Computed values

According to DFT-HSE06, an O vacancy in amorphous InGaZnO4 (cooled at 3 K/ps) (Fermi level at the conduction band minimum, against ½O2) (remark: a learned potential made the glass; not checked against measurements; some of its traps are shallow in r2SCAN, and may ionise in a larger cell) has a root-mean-square deviation of the formation energy from its site average, charge 0 of 0.41 eV.